DFT results

## 3R-NbS2 (R3m)
PET-OMAD-S (machine-learned potential) results
remark: doubtful: it includes the strain energy of another functional's geometry
E_f: -1.12 eV atom⁻¹
measured: NbS2 (phase not stated): formation enthalpy -356 kJ/mol, or -1.23 eV/atom (298.15 K)

## B3N2As (P63/mmc, hexagonal)
LDA results
volume per atom: 11.7 A^3/atom

## Na2CdSe2 (Ibam, orthorhombic)
PET-OMat-S+D3(BJ) (machine-learned potential) results
E_f: -0.88 eV atom⁻¹

## LaYAl2O6 (R32, rhombohedral), -1.6% uniaxial deformation along [0001]
GGA-PBE results
strain-induced change in total energy: 2.980 meV atom⁻¹
uniaxial stress σ (positive in tension): -5.451 GPa

## Al2Mo (P-3m1)
GGA-PBEsol results
lattice parameter a: 4.375 Å
lattice parameter c: 2.689 Å
ρ: 5.583 g/cm^3
⟨d_NN⟩: 2.597 Å

## ordered TiS0.5SeTe0.5 (P3m1, trigonal), under biaxial strain of +1.5% in the (0001) plane
optB88-vdW results
computed band gap E_g: 0.00 eV

## Cu2TiPd (P4/mmm, tetragonal), at the lattice parameters of Cu2ZrPd
GGA-PBEsol results
electronic DOS in a window of about ±0.2 eV centered on the Fermi energy: 1.163 states/eV per atom
avg. Fermi velocity v_F: 2.426 10⁵ m/s

## Ti2WAl9 (P4/mmm)
GGA-PBEsol results
E_f: -0.24 eV atom⁻¹